Simulation summary

formula  method  ε∞  experimental value
cubic perovskite potassium tantalate  revPBE+D3  5.34  electronic permittivity 4.592
chalcopyrite zinc silicon arsenide  PBE0  10.0  electronic permittivity 10.475 (along c)